First-principles data

Task: estimate the MS-B86bl result for Ti substituting for V in NiV2Se6 (C2/m) (1 in 6) (remark: doubtful: it includes the strain energy of another functional's geometry).
Answer: substitution energy -0.92 eV

Q: What does DFT-PBEsol give for Ba3SrO3 (R3m)?
A: The vt (polycrystal) is 1.587 km/s and the Debye temperature from elastic constants is 172.5 K.

Q: What does TM give for the (100) surface of Hf2MoSi2 (P4/mbm) (13.2 Å film)?
A: The computed energy gap is 0.00 eV.

Task: estimate the DFT-HSE06 result for Al substituting for Ge (next to 1 Ge, 4 Si, 1 V and 4 W) in VW2Ge3Si3 (I4mm) (1 in 12).
Answer: substitution energy -0.37 eV

Q: What does DFT-r2SCAN give for the (110) surface of Fe3Ge (Fm-3m) (4.0 Å film)?
A: The workfunction is 4.51 eV.

Task: estimate the DFT-r2SCAN result for a (001)-oriented surface of HfTiSi (P4/nmm, tetragonal) (14.5 Å film).
Answer: computed energy gap 0.00 eV

Q: What does HISS give for a (11-20)-oriented surface of KScSe2 (R-3m, rhombohedral) (9.9 Å film)?
A: The computed energy gap is 2.75 eV.

Q: What does r2SCAN+rVV10 give for a neutral Ta vacancy (next to 4 Co and 8 Ru) in Ta2Ru5Co (P4/mmm) (32-atom cell, from the pure elements) (remark: doubtful: it includes the strain energy of another functional's geometry)?
A: The energy of formation is 4.16 eV.